Relaxed structures from a DFT study of a Ga vacancy near the interface of pseudomorphic In0.5Ga0.5As on InP(001)

They can include metastable forms and reference structures, such as a clean host or a free molecule. Learned potentials proposed many of the starting structures, and made any amorphous part.

A periodic cell (As56Ga23In72P40, charge -1), relaxed in HSE06:
191
Lattice="11.8138 0 0 0 11.8138 0 0 0 35.5036" pbc="T T T"
As 4.376 1.565 0.748
As 10.283 1.565 0.75
As 1.53 4.343 0.748
As 7.437 4.343 0.75
As 4.376 7.472 0.75
As 10.282 7.472 0.749
As 1.53 10.249 0.75
As 7.438 10.249 0.749
In 5.907 0 2.198
In 11.812 -0.001 2.2
Ga 2.953 2.954 2.228
Ga 8.86 2.954 2.229
In -0.001 5.908 2.198
In 5.908 5.908 2.2
Ga 2.953 8.861 2.23
Ga 8.86 8.861 2.23
As 1.597 1.462 3.677
As 7.504 1.46 3.678
As 4.308 4.446 3.677
As 10.216 4.447 3.678
As 1.596 7.369 3.679
As 7.503 7.371 3.681
As 4.31 10.353 3.679
As 10.216 10.35 3.681
In 0 2.954 5.14
In 5.906 2.953 5.14
In 0.002 8.86 5.147
In 5.904 8.861 5.147
Ga 2.953 0 5.165
Ga 2.953 5.907 5.165
Ga 8.862 5.91 5.166
Ga 8.858 11.811 5.166
As 4.321 1.478 6.619
As 10.234 1.473 6.612
As 1.585 4.429 6.619
As 7.486 4.434 6.612
As 4.316 7.383 6.621
As 10.231 7.384 6.623
As 1.59 10.338 6.621
As 7.488 10.337 6.623
In 5.9 -0.001 8.113
Ga 2.953 2.954 8.095
Ga 8.86 2.954 8.074
In 0.005 5.908 8.113
In 5.903 5.909 8.106
Ga 2.953 8.861 8.104
Ga 8.86 8.861 8.099
In 0.003 11.812 8.106
As 7.488 1.5 9.548
As 10.231 4.408 9.548
As 1.596 1.481 9.565
As 4.31 4.427 9.565
As 1.586 7.394 9.577
As 7.492 7.383 9.553
As 4.319 10.327 9.577
As 10.227 10.338 9.553
Ga 8.882 5.912 11.03
Ga 8.838 11.809 11.03
In 11.808 2.943 11.056
In 5.911 2.964 11.056
Ga 2.97 5.929 11.052
In 11.757 8.83 11.085
In 5.962 8.891 11.085
Ga 2.936 11.793 11.052
As 4.336 1.447 12.498
As 10.239 1.446 12.499
As 1.569 4.461 12.498
As 7.481 4.461 12.498
As 4.363 7.368 12.513
As 10.099 7.428 12.53
As 7.619 10.293 12.529
As 1.543 10.354 12.513
Ga 8.86 2.954 13.916
Ga 2.953 8.861 13.918
Ga 2.953 2.954 13.977
In 11.742 5.956 14
In 5.977 11.765 14
In 6 5.984 14.093
In 11.72 11.737 14.094
As 7.728 7.561 15.248
As 9.992 10.161 15.248
As 1.587 1.48 15.414
As 7.53 1.499 15.434
As 4.319 4.428 15.414
As 10.19 4.409 15.434
As 1.564 7.44 15.419
As 4.342 10.281 15.419
Ga 8.753 5.967 16.814
In 6.015 8.767 16.837
In 11.705 8.955 16.837
Ga 8.966 11.755 16.814
In 0 2.955 16.913
In 5.907 2.953 16.913
Ga 2.943 5.925 16.856
Ga 2.963 11.797 16.856
As 4.372 1.378 18.34
As 1.535 4.53 18.34
As 4.386 7.308 18.319
As 10.269 7.292 18.307
As 1.52 10.414 18.319
As 7.451 10.43 18.307
As 10.278 1.391 18.351
As 7.442 4.517 18.35
In 0.011 0.003 19.933
In 2.953 2.954 19.894
In 8.86 2.954 19.9
In 5.895 5.905 19.932
In 11.799 5.928 19.926
In 2.953 8.861 19.875
In 8.86 8.861 19.869
In 5.921 11.793 19.926
P 1.474 1.499 21.401
P 7.376 1.489 21.397
P 4.433 4.409 21.401
P 10.344 4.419 21.397
P 1.474 7.406 21.39
P 7.376 7.406 21.388
P 4.432 10.316 21.39
P 10.344 10.316 21.388
In 2.957 0 22.849
In 2.949 5.908 22.849
In 8.855 5.913 22.845
In 8.865 11.809 22.845
In 5.907 2.949 22.884
In 11.812 2.959 22.884
In 0 8.863 22.878
In 5.906 8.858 22.878
P 4.425 1.469 24.35
P 10.332 1.471 24.344
P 1.481 4.439 24.35
P 7.388 4.437 24.344
P 4.425 7.378 24.345
P 10.332 7.379 24.344
P 1.482 10.344 24.345
P 7.388 10.342 24.344
In 0 0.001 25.815
In 2.953 2.954 25.817
In 8.86 2.954 25.814
In 5.906 5.907 25.815
In 11.811 5.909 25.816
In 2.953 8.861 25.815
In 8.86 8.861 25.814
In 5.909 11.812 25.816
P 1.475 1.477 27.296
P 7.383 1.477 27.295
P 4.431 4.431 27.296
P 10.337 4.431 27.295
P 1.475 7.385 27.295
P 7.382 7.383 27.294
P 4.431 10.337 27.295
P 10.338 10.338 27.294
In 2.953 0 28.767
In 8.86 0.001 28.767
In -0.001 2.954 28.766
In 5.907 2.954 28.766
In 2.953 5.908 28.767
In 8.859 5.907 28.767
In -0.001 8.861 28.766
In 5.907 8.86 28.766
P 4.425 1.484 30.243
P 10.332 1.484 30.244
P 1.481 4.424 30.243
P 7.388 4.423 30.244
P 4.425 7.391 30.244
P 10.332 7.391 30.243
P 1.481 10.33 30.243
P 7.388 10.33 30.243
In 0 0.001 31.7
In 5.907 0 31.7
In 2.953 2.954 31.736
In 8.86 2.954 31.736
In -0.001 5.907 31.7
In 5.906 5.907 31.7
In 2.953 8.861 31.736
In 8.86 8.861 31.736
P 1.47 1.456 33.194
P 7.377 1.456 33.194
P 4.435 4.452 33.194
P 10.342 4.452 33.194
P 1.47 7.363 33.194
P 7.377 7.363 33.194
P 4.436 10.358 33.194
P 10.342 10.359 33.194
In -0.001 2.953 34.65
In 5.907 2.954 34.65
In -0.001 8.861 34.65
In 5.907 8.861 34.65
In 2.953 0 34.697
In 8.86 0 34.697
In 2.953 5.908 34.697
In 8.86 5.907 34.697

A periodic cell (As56Ga23In72P40, charge -1, net moment 2 μB), relaxed in HSE06:
191
Lattice="11.8138 0 0 0 11.8138 0 0 0 35.5036" pbc="T T T"
As 4.376 1.565 0.752
As 10.283 1.565 0.753
As 1.53 4.343 0.752
As 7.437 4.343 0.753
As 4.376 7.471 0.753
As 10.282 7.471 0.752
As 1.53 10.25 0.753
As 7.437 10.25 0.752
In -0.001 0 2.204
In 5.906 0 2.202
Ga 2.953 2.954 2.232
Ga 8.86 2.954 2.232
In 0 5.908 2.202
In 5.907 5.908 2.204
Ga 2.953 8.861 2.233
Ga 8.86 8.861 2.232
As 1.598 1.462 3.685
As 7.504 1.46 3.683
As 4.308 4.446 3.685
As 10.216 4.447 3.683
As 1.597 7.369 3.684
As 7.502 7.372 3.685
As 10.218 10.349 3.685
As 4.309 10.352 3.684
In -0.001 2.955 5.146
In 5.907 2.952 5.146
Ga 2.954 0 5.172
Ga 2.951 5.908 5.172
Ga 8.863 5.913 5.168
In 0.003 8.86 5.153
In 5.903 8.861 5.153
Ga 8.857 11.808 5.168
As 4.324 1.474 6.627
As 10.232 1.47 6.617
As 1.581 4.433 6.627
As 7.488 4.438 6.617
As 4.314 7.384 6.632
As 10.23 7.386 6.629
As 1.592 10.337 6.631
As 7.489 10.335 6.629
Ga 2.953 2.954 8.093
Ga 8.86 2.954 8.071
In 0.003 5.914 8.12
In 5.904 5.91 8.114
Ga 2.953 8.861 8.116
Ga 8.86 8.861 8.104
In 0.001 11.811 8.114
In 5.903 11.807 8.12
As 7.49 1.505 9.549
As 10.229 4.403 9.549
As 1.598 1.48 9.564
As 4.307 4.428 9.564
As 1.575 7.403 9.593
As 7.502 7.382 9.568
As 4.33 10.319 9.593
As 10.217 10.339 9.568
Ga 8.871 0.042 11.024
Ga 2.964 5.924 11.047
Ga 8.849 5.865 11.024
Ga 2.941 11.798 11.047
In 0.006 2.948 11.053
In 5.9 2.96 11.053
In 5.943 8.846 11.097
In 11.776 8.875 11.098
As 4.32 1.457 12.497
As 10.253 1.461 12.511
As 7.466 4.446 12.511
As 1.586 4.45 12.497
As 4.348 7.35 12.531
As 10.202 7.307 12.493
As 1.558 10.371 12.531
As 7.517 10.414 12.492
Ga 8.86 2.954 13.922
Ga 2.953 8.861 13.928
In 5.92 0.01 14.027
Ga 2.953 2.954 13.955
In 11.8 5.897 14.027
In 5.982 5.962 14.107
In 11.737 11.759 14.107
As 7.728 7.536 15.233
As 9.992 10.185 15.233
As 1.6 1.494 15.425
As 7.518 1.524 15.446
As 4.306 4.414 15.425
As 10.202 4.384 15.446
As 1.573 7.441 15.434
As 4.332 10.28 15.434
Ga 8.786 5.953 16.792
In 6.029 8.779 16.817
In 11.692 8.943 16.817
Ga 8.934 11.769 16.792
In 0.005 2.943 16.929
In 5.901 2.965 16.928
Ga 2.948 5.928 16.854
Ga 2.958 11.794 16.855
As 4.366 1.374 18.345
As 10.271 1.376 18.345
As 1.54 4.533 18.344
As 7.449 4.532 18.345
As 4.402 7.308 18.307
As 10.264 7.29 18.304
As 1.504 10.414 18.307
As 7.457 10.431 18.304
In 2.953 2.954 19.89
In 8.86 2.954 19.888
In 5.902 5.91 19.929
In 11.801 5.928 19.917
In 2.953 8.861 19.851
In 8.86 8.861 19.862
In 0.005 11.811 19.929
In 5.92 11.793 19.917
P 1.471 1.497 21.395
P 7.376 1.49 21.389
P 4.436 4.41 21.395
P 10.344 4.418 21.389
P 1.477 7.409 21.379
P 7.378 7.41 21.387
P 4.429 10.312 21.38
P 10.342 10.312 21.387
In 2.95 5.91 22.839
In 8.857 5.912 22.838
In 2.957 11.812 22.839
In 8.863 11.809 22.838
In 5.909 2.949 22.876
In 11.811 2.959 22.876
In 0.004 8.861 22.871
In 5.903 8.86 22.871
P 4.425 1.469 24.342
P 10.331 1.471 24.34
P 1.481 4.439 24.342
P 7.389 4.437 24.34
P 4.423 7.377 24.341
P 10.334 7.379 24.34
P 1.483 10.344 24.341
P 7.386 10.343 24.34
In 0 0.001 25.809
In 5.908 -0.001 25.811
In 2.953 2.954 25.81
In 8.86 2.954 25.81
In 5.906 5.907 25.809
In 11.812 5.908 25.811
In 2.953 8.861 25.811
In 8.86 8.861 25.808
P 1.475 1.477 27.291
P 7.382 1.477 27.292
P 4.431 4.431 27.291
P 10.338 4.431 27.292
P 1.475 7.384 27.292
P 7.382 7.383 27.29
P 4.431 10.337 27.292
P 10.338 10.338 27.29
In 2.953 0 28.764
In 8.86 0 28.764
In 0 2.954 28.763
In 5.906 2.954 28.763
In 2.953 5.907 28.764
In 8.859 5.907 28.764
In -0.001 8.861 28.763
In 5.907 8.86 28.763
P 4.425 1.484 30.242
P 10.332 1.484 30.242
P 1.481 4.424 30.242
P 7.388 4.424 30.242
P 4.425 7.391 30.242
P 10.331 7.391 30.242
P 1.481 10.331 30.242
P 7.388 10.33 30.242
In 0 0.001 31.699
In 5.907 0 31.699
In 2.953 2.954 31.735
In 8.86 2.954 31.735
In -0.001 5.907 31.699
In 5.906 5.907 31.699
In 2.953 8.861 31.735
In 8.86 8.861 31.735
P 1.47 1.456 33.195
P 7.377 1.456 33.195
P 4.435 4.452 33.195
P 10.342 4.451 33.195
P 1.47 7.363 33.195
P 7.377 7.363 33.195
P 4.435 10.358 33.195
P 10.342 10.359 33.195
In 2.953 0 34.698
In 8.86 0.001 34.698
In 0 2.954 34.651
In 5.906 2.954 34.651
In 2.953 5.907 34.698
In 8.86 5.907 34.698
In -0.001 8.861 34.651
In 5.907 8.86 34.651

A periodic cell (As56Ga23In72P40, charge -2, net moment 1 μB), relaxed in HSE06:
191
Lattice="11.8138 0 0 0 11.8138 0 0 0 35.5036" pbc="T T T"
As 4.376 1.564 0.748
As 10.283 1.564 0.75
As 1.53 4.344 0.748
As 7.437 4.343 0.75
As 4.376 7.471 0.75
As 10.283 7.47 0.748
As 1.53 10.25 0.75
As 7.437 10.251 0.748
In 5.906 0 2.204
In 11.812 -0.001 2.206
Ga 2.953 2.954 2.231
Ga 8.86 2.954 2.234
In 0 5.907 2.204
In 5.908 5.908 2.206
Ga 2.953 8.861 2.234
Ga 8.86 8.861 2.231
As 1.597 1.464 3.678
As 7.503 1.462 3.68
As 4.309 4.444 3.678
As 10.216 4.446 3.68
As 1.596 7.37 3.68
As 7.504 7.373 3.679
As 10.215 10.348 3.679
As 4.309 10.351 3.68
Ga 2.952 0.001 5.171
In 0 2.954 5.151
In 5.906 2.954 5.151
Ga 2.954 5.906 5.171
Ga 8.862 5.912 5.171
In -0.001 8.859 5.156
In 5.906 8.862 5.156
Ga 8.857 11.809 5.172
As 4.32 1.476 6.621
As 10.232 1.467 6.613
As 1.585 4.432 6.621
As 7.487 4.44 6.612
As 4.32 7.38 6.62
As 10.231 7.381 6.626
As 1.586 10.341 6.62
As 7.488 10.34 6.626
In 5.898 0 8.126
Ga 2.953 2.954 8.101
Ga 8.86 2.954 8.075
In 0.007 5.908 8.126
In 5.908 5.914 8.121
Ga 2.953 8.861 8.102
Ga 8.86 8.861 8.108
In 11.811 11.807 8.121
As 7.491 1.506 9.545
As 10.228 4.401 9.545
As 1.592 1.484 9.567
As 4.313 4.424 9.567
As 1.591 7.401 9.575
As 7.497 7.389 9.565
As 4.314 10.32 9.574
As 10.222 10.332 9.565
Ga 2.971 5.928 11.05
Ga 8.903 5.914 11.034
Ga 2.935 11.794 11.05
Ga 8.815 11.808 11.034
In 11.806 2.944 11.066
In 5.913 2.963 11.065
In 11.758 8.815 11.093
In 5.962 8.907 11.093
As 4.333 1.443 12.501
As 10.232 1.44 12.5
As 1.572 4.464 12.501
As 7.487 4.467 12.5
As 4.363 7.369 12.513
As 10.096 7.432 12.538
As 7.624 10.288 12.538
As 1.543 10.353 12.513
Ga 8.86 2.954 13.918
Ga 2.953 8.861 13.922
Ga 2.953 2.954 13.954
In 11.742 5.962 13.975
In 5.979 11.759 13.974
In 6.004 5.99 14.096
In 11.716 11.731 14.096
As 7.723 7.562 15.276
As 9.997 10.159 15.277
As 1.587 1.483 15.41
As 7.525 1.497 15.432
As 4.319 4.424 15.41
As 10.194 4.41 15.432
As 1.563 7.439 15.424
As 4.343 10.283 15.424
Ga 2.942 5.924 16.839
Ga 8.764 5.96 16.806
In 6.01 8.765 16.835
In 11.711 8.957 16.836
Ga 2.965 11.798 16.839
Ga 8.957 11.762 16.806
In 5.909 2.953 16.901
In 11.812 2.955 16.901
As 4.371 1.378 18.338
As 1.536 4.53 18.338
As 4.38 7.303 18.322
As 10.272 7.288 18.313
As 1.527 10.418 18.323
As 7.449 10.433 18.313
As 10.276 1.393 18.351
As 7.445 4.515 18.351
In 0.01 0.004 19.921
In 2.953 2.954 19.879
In 8.86 2.954 19.894
In 5.897 5.904 19.92
In 11.801 5.926 19.916
In 2.954 8.861 19.867
In 8.86 8.861 19.855
In 5.92 11.796 19.916
P 1.474 1.5 21.399
P 7.375 1.49 21.399
P 4.433 4.408 21.399
P 10.345 4.418 21.4
P 1.474 7.405 21.392
P 7.376 7.406 21.386
P 4.433 10.316 21.392
P 10.344 10.315 21.386
In 2.956 0 22.839
In 2.95 5.908 22.839
In 8.856 5.913 22.836
In 8.864 11.808 22.835
In 0 2.957 22.877
In 5.907 2.95 22.877
In 0 8.863 22.869
In 5.907 8.858 22.869
P 4.425 1.469 24.349
P 10.332 1.469 24.345
P 1.482 4.439 24.349
P 7.389 4.438 24.345
P 4.425 7.377 24.345
P 10.332 7.38 24.344
P 1.482 10.344 24.345
P 7.389 10.342 24.344
In 0 0 25.81
In 2.953 2.954 25.812
In 8.86 2.954 25.808
In 5.907 5.907 25.81
In 11.811 5.909 25.81
In 2.953 8.861 25.809
In 8.86 8.861 25.81
In 5.909 11.812 25.81
P 1.475 1.477 27.295
P 7.383 1.477 27.294
P 4.432 4.431 27.295
P 10.338 4.431 27.294
P 1.475 7.384 27.294
P 7.382 7.383 27.294
P 4.432 10.337 27.294
P 10.338 10.338 27.295
In 2.954 0 28.764
In 8.861 0 28.765
In -0.001 2.954 28.763
In 5.907 2.953 28.763
In 2.953 5.907 28.764
In 8.86 5.907 28.765
In 0 8.861 28.764
In 5.907 8.86 28.764
P 4.425 1.484 30.243
P 10.332 1.484 30.243
P 1.481 4.423 30.243
P 7.388 4.423 30.243
P 4.425 7.391 30.243
P 10.332 7.391 30.243
P 1.482 10.33 30.243
P 7.388 10.33 30.243
In 0 0 31.7
In 5.907 0 31.7
In 2.953 2.954 31.736
In 8.86 2.954 31.736
In 0 5.907 31.7
In 5.907 5.907 31.7
In 2.953 8.861 31.736
In 8.86 8.861 31.736
P 1.471 1.456 33.193
P 7.378 1.456 33.193
P 4.436 4.451 33.193
P 10.342 4.451 33.193
P 1.471 7.363 33.193
P 7.377 7.363 33.193
P 4.435 10.358 33.193
P 10.343 10.358 33.193
In 2.953 0 34.7
In 8.86 0.001 34.699
In -0.001 2.953 34.653
In 5.907 2.954 34.653
In 2.953 5.907 34.7
In 8.86 5.907 34.699
In 0 8.861 34.652
In 5.906 8.86 34.652

A periodic cell (As56Ga23In72P40, charge -3), relaxed in HSE06:
191
Lattice="11.8138 0 0 0 11.8138 0 0 0 35.5036" pbc="T T T"
As 4.377 1.563 0.749
As 1.53 4.344 0.749
As 10.284 7.468 0.75
As 7.436 10.252 0.75
As 10.283 1.563 0.751
As 7.438 4.344 0.751
As 4.377 7.47 0.751
As 1.529 10.25 0.751
In 5.905 0 2.215
Ga 2.953 2.953 2.238
Ga 8.86 2.953 2.242
In 0.001 5.906 2.215
In 5.909 5.908 2.215
Ga 2.953 8.86 2.242
Ga 8.86 8.86 2.237
In 11.811 11.812 2.215
As 1.597 1.464 3.679
As 7.503 1.464 3.684
As 4.31 4.442 3.68
As 10.217 4.443 3.684
As 1.598 7.37 3.685
As 7.506 7.376 3.682
As 4.308 10.35 3.685
As 10.214 10.345 3.682
Ga 2.947 0 5.182
In 0 2.95 5.166
In 5.907 2.956 5.166
Ga 2.958 5.907 5.182
Ga 8.865 5.915 5.181
In 5.908 8.864 5.17
In 11.811 8.856 5.17
Ga 8.855 11.805 5.182
As 4.319 1.473 6.623
As 10.231 1.459 6.616
As 1.587 4.434 6.623
As 7.489 4.448 6.616
As 4.325 7.379 6.628
As 10.23 7.38 6.636
As 1.581 10.341 6.627
As 7.489 10.34 6.636
In 5.894 0 8.142
Ga 2.953 2.954 8.11
Ga 8.86 2.953 8.078
In 0.011 5.906 8.142
In 5.927 5.931 8.148
Ga 2.953 8.86 8.113
Ga 8.86 8.86 8.135
In 11.792 11.789 8.148
As 7.491 1.515 9.541
As 10.228 4.392 9.541
As 1.586 1.479 9.562
As 4.319 4.429 9.562
As 1.591 7.409 9.579
As 7.512 7.396 9.6
As 4.314 10.313 9.579
As 10.207 10.325 9.6
Ga 2.977 5.93 11.049
Ga 2.928 11.791 11.049
In 11.808 2.941 11.071
In 5.911 2.966 11.071
Ga 8.967 5.926 11.068
In 11.726 8.762 11.131
In 5.992 8.959 11.13
Ga 8.751 11.796 11.067
As 10.22 1.439 12.496
As 4.313 1.454 12.495
As 1.592 4.454 12.495
As 7.499 4.469 12.496
As 4.37 7.383 12.504
As 1.535 10.339 12.504
As 10.055 7.452 12.615
As 7.662 10.27 12.614
Ga 2.953 2.954 13.933
Ga 8.86 2.954 13.928
In 11.744 5.959 13.895
Ga 2.953 8.861 13.927
In 5.974 11.763 13.895
In 6.009 5.996 14.08
In 11.711 11.726 14.08
As 7.715 7.569 15.286
As 10.005 10.153 15.286
As 1.583 1.484 15.4
As 7.507 1.49 15.418
As 4.323 4.424 15.4
As 10.212 4.418 15.418
As 1.557 7.42 15.407
As 4.348 10.302 15.407
Ga 2.941 5.925 16.817
Ga 8.776 5.958 16.784
In 5.994 8.772 16.82
In 11.726 8.951 16.82
Ga 2.965 11.798 16.817
Ga 8.944 11.765 16.784
In 5.914 2.954 16.885
In 11.806 2.955 16.885
As 4.369 1.381 18.33
As 10.27 1.39 18.342
As 1.537 4.527 18.33
As 7.45 4.518 18.342
As 4.373 7.303 18.319
As 10.277 7.288 18.309
As 1.533 10.419 18.319
As 7.443 10.434 18.309
In 8.86 8.861 19.837
In 0.007 0.002 19.904
In 2.953 2.954 19.865
In 8.86 2.954 19.881
In 5.899 5.906 19.904
In 11.802 5.923 19.902
In 2.953 8.861 19.858
In 5.918 11.799 19.902
P 1.473 1.499 21.394
P 7.374 1.491 21.397
P 4.434 4.409 21.394
P 10.346 4.417 21.397
P 1.472 7.405 21.391
P 7.377 7.407 21.382
P 4.434 10.317 21.391
P 10.343 10.315 21.382
In 2.955 0 22.829
In 2.951 5.908 22.829
In 8.857 5.913 22.825
In 8.864 11.808 22.825
In 0 2.956 22.867
In 5.907 2.952 22.867
In 5.909 8.859 22.86
In 11.812 8.863 22.86
P 4.425 1.47 24.347
P 10.332 1.469 24.343
P 1.482 4.438 24.347
P 7.389 4.439 24.343
P 4.426 7.377 24.343
P 10.331 7.38 24.343
P 1.481 10.344 24.343
P 7.39 10.342 24.343
In 0 0 25.805
In 2.954 2.954 25.807
In 8.86 2.954 25.802
In 5.907 5.907 25.805
In 11.812 5.909 25.804
In 2.954 8.861 25.803
In 8.861 8.861 25.805
In 5.909 11.812 25.804
P 1.475 1.477 27.294
P 7.383 1.477 27.293
P 4.432 4.431 27.294
P 10.338 4.431 27.293
P 1.475 7.384 27.293
P 7.382 7.383 27.294
P 4.432 10.337 27.293
P 10.339 10.338 27.294
In 2.954 0 28.762
In 8.861 0.001 28.762
In 0 2.954 28.762
In 5.907 2.953 28.762
In 2.953 5.908 28.762
In 8.86 5.907 28.762
In 0 8.861 28.762
In 5.907 8.86 28.762
P 4.425 1.484 30.242
P 10.332 1.484 30.243
P 1.482 4.424 30.242
P 7.389 4.423 30.243
P 4.425 7.391 30.243
P 10.332 7.391 30.243
P 1.482 10.33 30.243
P 7.388 10.33 30.243
In 0 0 31.701
In 5.907 0 31.701
In 2.953 2.954 31.737
In 8.86 2.954 31.737
In 0 5.907 31.701
In 5.907 5.907 31.701
In 2.953 8.861 31.737
In 8.86 8.861 31.737
P 1.471 1.456 33.193
P 7.378 1.456 33.193
P 4.436 4.451 33.194
P 10.343 4.451 33.193
P 1.471 7.363 33.193
P 7.378 7.363 33.194
P 4.435 10.358 33.193
P 10.342 10.358 33.194
In 2.952 -0.001 34.704
In 8.86 0.001 34.704
In -0.001 2.953 34.657
In 5.907 2.954 34.657
In 2.954 5.908 34.704
In 8.861 5.906 34.704
In 0 8.86 34.657
In 5.906 8.861 34.657

A periodic cell (As56Ga23In72P40, charge +2, net moment 1 μB), relaxed in HSE06:
191
Lattice="11.8138 0 0 0 11.8138 0 0 0 35.5036" pbc="T T T"
As 4.367 1.595 0.755
As 10.272 1.595 0.758
As 1.522 4.371 0.76
As 7.429 4.369 0.754
As 4.365 7.501 0.757
As 10.275 7.502 0.759
As 1.522 10.274 0.753
As 7.428 10.285 0.761
In 5.902 0.045 2.196
In 11.81 0.033 2.183
Ga 2.951 2.989 2.223
Ga 8.854 2.993 2.223
In 5.902 5.94 2.183
In 11.81 5.944 2.192
Ga 2.942 8.893 2.223
Ga 8.854 8.9 2.221
As 1.588 1.497 3.679
As 7.488 1.521 3.696
As 4.3 4.494 3.686
As 10.203 4.495 3.688
As 1.586 7.409 3.696
As 7.491 7.412 3.676
As 4.297 10.396 3.68
As 10.21 10.4 3.686
Ga 2.947 0.046 5.147
Ga 8.852 0.055 5.143
In 5.904 3.031 5.146
In 11.812 3.001 5.113
Ga 8.853 5.973 5.147
In 5.886 8.898 5.118
In 11.799 8.906 5.135
Ga 2.948 5.952 5.161
As 4.311 1.535 6.609
As 10.212 1.546 6.614
As 1.571 4.477 6.619
As 7.462 4.557 6.645
As 4.31 7.439 6.641
As 10.209 7.44 6.64
As 1.588 10.374 6.628
As 7.482 10.376 6.6
In 5.883 0.023 8.041
In 0 0.06 8.05
Ga 8.866 3.081 8.025
Ga 2.946 3.007 8.059
In 11.807 5.957 8.085
Ga 2.941 8.891 8.101
Ga 8.805 8.901 8.071
In 5.904 6.042 8.173
As 1.562 1.544 9.533
As 7.448 1.6 9.462
As 4.309 4.477 9.549
As 10.223 10.342 9.549
As 10.199 4.515 9.581
As 1.561 7.428 9.59
As 4.31 10.401 9.567
As 7.455 7.581 9.712
Ga 9.134 0.37 10.663
Ga 2.916 0.055 10.968
In 0.007 3.03 11.009
In 5.888 3.016 11.03
Ga 2.959 5.943 11.01
Ga 8.812 5.977 11.044
In 11.808 8.908 11.088
In 5.881 9.117 11.252
As 4.324 1.457 12.434
As 10.257 1.478 12.496
As 1.612 4.452 12.497
As 7.494 4.454 12.499
As 4.344 7.391 12.514
As 1.631 10.354 12.494
As 10.239 7.37 12.591
In 5.853 11.594 13.764
Ga 2.96 2.918 13.941
Ga 8.817 2.915 13.923
As 8.737 8.848 13.925
In 5.902 5.893 13.994
Ga 2.942 8.808 13.957
In 11.81 11.74 13.966
In 0.021 5.833 14.064
As 7.467 1.309 15.258
As 1.593 1.445 15.409
As 4.335 4.347 15.424
As 10.225 4.296 15.428
As 4.33 10.235 15.407
As 10.225 10.169 15.425
As 1.624 7.344 15.45
As 7.576 7.33 15.482
Ga 8.823 11.733 16.826
In 5.925 2.81 16.853
Ga 2.982 5.835 16.888
Ga 8.935 5.784 16.92
In 5.924 8.825 16.95
Ga 2.971 11.773 16.854
In 0.02 2.876 16.954
In 0.037 8.74 16.982
As 4.377 1.324 18.34
As 10.265 1.288 18.31
As 7.439 4.409 18.303
As 4.398 7.226 18.346
As 1.554 10.381 18.331
As 1.547 4.468 18.355
As 10.282 7.216 18.39
As 7.457 10.382 18.362
In 2.966 2.901 19.922
In 8.871 2.877 19.905
In 5.929 5.822 19.948
In 2.973 8.807 19.913
In 8.864 8.808 19.941
In 0.024 5.842 19.995
In 0.003 11.753 19.954
In 5.91 11.767 19.973
P 1.471 1.445 21.39
P 7.385 1.449 21.404
P 10.343 4.343 21.397
P 4.446 4.358 21.402
P 7.379 7.337 21.395
P 1.489 7.362 21.405
P 4.44 10.267 21.402
P 10.353 10.267 21.407
In 0.009 2.903 22.91
In 5.918 2.91 22.914
In 2.97 5.864 22.877
In 8.871 5.855 22.873
In 0.014 8.817 22.914
In 5.914 8.808 22.905
In 2.957 11.771 22.872
In 8.87 11.77 22.878
P 4.426 1.433 24.349
P 1.485 4.4 24.347
P 10.337 7.337 24.348
P 7.39 10.303 24.347
P 10.335 1.432 24.355
P 7.393 4.401 24.356
P 4.43 7.341 24.357
P 1.486 10.31 24.355
In 2.96 2.925 25.834
In 8.868 2.924 25.839
In 0.008 5.876 25.835
In 5.915 5.878 25.84
In 2.961 8.832 25.839
In 8.868 8.829 25.833
In 0.007 11.784 25.84
In 5.912 11.782 25.833
P 1.476 1.457 27.302
P 7.381 1.454 27.3
P 4.431 4.409 27.301
P 10.34 4.41 27.302
P 1.476 7.362 27.301
P 7.385 7.364 27.302
P 4.433 10.317 27.302
P 10.337 10.314 27.301
In 0.005 2.94 28.78
In 5.911 2.939 28.779
In 2.958 5.893 28.781
In 8.866 5.894 28.781
In 0.004 8.846 28.78
In 5.912 8.847 28.78
In 2.958 11.801 28.781
In 8.864 11.799 28.779
P 10.329 1.478 30.25
P 4.423 1.479 30.251
P 1.48 4.418 30.251
P 7.386 4.419 30.25
P 4.423 7.386 30.25
P 10.329 7.386 30.252
P 1.479 10.325 30.25
P 7.386 10.325 30.251
In 0.001 0.003 31.706
In 5.908 0.002 31.705
In 2.954 2.956 31.742
In 8.862 2.956 31.741
In 0.002 5.908 31.705
In 5.909 5.91 31.706
In 2.955 8.863 31.742
In 8.861 8.863 31.743
P 1.465 1.467 33.203
P 7.373 1.467 33.2
P 4.431 4.463 33.202
P 10.338 4.462 33.202
P 1.466 7.373 33.201
P 7.372 7.376 33.206
P 4.431 10.369 33.202
P 10.337 10.37 33.202
In -0.001 2.972 34.65
In 5.906 2.97 34.645
In 11.811 8.877 34.646
In 2.953 0.018 34.695
In 8.859 0.021 34.695
In 2.952 5.925 34.695
In 8.861 5.926 34.696
In 5.905 8.881 34.652
